DFT results

Formula; Functional; Remark; Log10 of the desorption rate constant in s⁻¹ (200 °C); Log10 of the desorption rate constant in s⁻¹ (300 °C); Log10 of the desorption rate constant in s⁻¹ (400 °C)
Cl adatom on Mo(321); detailed balance with unit sticking on rev-vdW-DF2; this method missed its lab check on binding energies; -35.3; -26.7; -20.6
CH₃NH₂ on the Ni/Si-terminated NiSi(010) surface (b < a < c setting); detailed balance with unit sticking on r2SCAN+rVV10//rev-vdW-DF2; the same calculation in rev-vdW-DF2 missed its lab check on binding energies; 0.3; 3.2; 5.1
adsorbed TaCl₄ on Al-terminated Al₃Ta(110); detailed balance with unit sticking on optB88-vdW//rev-vdW-DF2; "the same calculation in rev-vdW-DF2 missed its lab check on binding energies; the program warned about an electronic state"; -16.2; -10.2; -6.1
WO₂I on W(110); detailed balance with unit sticking on optB88-vdW//rev-vdW-DF2; "the same calculation in rev-vdW-DF2 missed its lab check on binding energies; some starts fell apart, so it may be short-lived"; -37.6; -27.7; -20.9
CH3CH(CH3)CH(CH3)CH3 adsorbed on Ru/Si-terminated CsCl-type RuSi(110); detailed balance with unit sticking on r2SCAN+rVV10//rev-vdW-DF2; the same calculation in rev-vdW-DF2 missed its lab check on binding energies; 9.2; 10.4; 11.2
CpH adsorbed on Si-terminated TiSi(210) (axes b < c < a); detailed balance with unit sticking on optB88-vdW//rev-vdW-DF2; the same calculation in rev-vdW-DF2 missed its lab check on binding energies; 8.4; 10.0; 11.1
adsorbed CH₃N(CH₃)CH₂C(CH₃)O on Si-terminated NiSi₂(111); detailed balance with unit sticking on rev-vdW-DF2; this method missed its lab check on binding energies; 1.4; 4.7; 7.0
(CH3)3CNH2 adsorbed on Ir(111); detailed balance with unit sticking on optB88-vdW//rev-vdW-DF2; the same calculation in rev-vdW-DF2 missed its lab check on binding energies; 1.2; 4.0; 6.0
HN(CH₃)₂ on Mo/N-terminated β-Mo₂N(001); detailed balance with unit sticking on optB88-vdW//rev-vdW-DF2; the same calculation in rev-vdW-DF2 missed its lab check on binding energies; 1.5; 4.1; 6.0
cyclic surface species [CH(SiI₃)CHCHCHCH] on the Si termination of CoSi₂(111); detailed balance with unit sticking on rev-vdW-DF2; this method missed its lab check on binding energies; 8.3; 10.3; 11.6
SiCl₂F₂* on Si-terminated TiSi₂(021) (C49 phase, cell with a < c < b); detailed balance with unit sticking on optB88-vdW//rev-vdW-DF2; the same calculation in rev-vdW-DF2 missed its lab check on binding energies; 12.5; 13.0; 13.4
I adatom on Co(0001); detailed balance with unit sticking on RPBE//rev-vdW-DF2; the same calculation in rev-vdW-DF2 missed its lab check on binding energies; -13.0; -8.3; -5.0